Formula	Symmetry	Theory	Result	experimental value
tetragonal KBeGaAs2	I-4m2, no. 119	r²SCAN+rVV10	density 4.11 g/cm³; energy above competing phases 42 meV/atom; cohesive energy 3.26 eV/atom	-
monoclinic HgCdO2	C2/m, no. 12	r2SCAN	density 8.88 g/cm³; energy above competing phases -23 meV/atom; cohesive energy 2.66 eV/atom	-
rhombohedral Fe7O9F3	R3, no. 146	r²SCAN+U	density 4.89 g/cm³	-
orthorhombic Na2ZnF4	Pbam, no. 55	r2SCAN	density 3.73 g/cm³; energy above competing phases -5 meV/atom; cohesive energy 3.85 eV/atom	-
Mn2O3(OH)	Pmc21	r2SCAN	density 4.52 g/cm³; energy above competing phases 3 meV/atom; cohesive energy 4.71 eV/atom	-
RbCaI3	Pnma	r²SCAN+rVV10	density 4.12 g/cm³; energy above competing phases -18 meV/atom; cohesive energy 3.30 eV/atom	-
monoclinic Tl2BiF5	P21/m, no. 11	r2SCAN	density 7.87 g/cm³; energy above competing phases 20 meV/atom; cohesive energy 3.60 eV/atom	-
monoclinic NaLaCo2O6	P21, no. 4	r2SCAN	density 5.84 g/cm³; energy above competing phases 128 meV/atom; cohesive energy 4.98 eV/atom; states at Fermi level 0.15 per eV per atom	-
monoclinic Ba2NiRuO6	C2/m, no. 12	r²SCAN+U	density 6.53 g/cm³	-
tetragonal zinc silicon nitride	I-42d, no. 122	r2SCAN	density 4.93 g/cm³; energy above competing phases 7 meV/atom; cohesive energy 4.89 eV/atom	-
half-Heusler HoPdSb	-	r2SCAN	density 9.34 g/cm³; energy above competing phases -158 meV/atom	-
cubic MnFe2Co	Fm-3m, no. 225	r2SCAN	density 7.76 g/cm³; cohesive energy 4.28 eV/atom; states at Fermi level 0.93 per eV per atom	-
hexagonal Na2Pt	P6/mmm, no. 191	PBE	density 6.89 g/cm³; cohesive energy 2.70 eV/atom; states at Fermi level 0.26 per eV per atom	-
hexagonal LiLuIn	P63/mmc, no. 194	r2SCAN	density 7.31 g/cm³; cohesive energy 3.14 eV/atom; states at Fermi level 0.63 per eV per atom	-
monoclinic La2CeO5	P21/m, no. 11	r2SCAN	density 6.50 g/cm³; energy above competing phases 11 meV/atom; cohesive energy 6.94 eV/atom	-
orthorhombic Na2S·5H2O	Cmcm, no. 63	r²SCAN+rVV10	density 1.66 g/cm³; energy above competing phases -10 meV/atom; cohesive energy 3.52 eV/atom	density = 1.58 g/cm³